Within ωB97X-D3(BJ), gaseous StBu (name: tert-butanethiyl radical) is found to have a Hirshfeld spin on the C not bound to H of 0.03 and a spin population (Hirshfeld) of the sulfur atom of 0.90.
Within ωB97X-D3(BJ), gaseous tBuOH⁺ (doublet, cation of: tert-butanol) is found to have a Hirshfeld spin on the C not bound to H of 0.16 and a Hirshfeld spin density on the OH group of 0.31.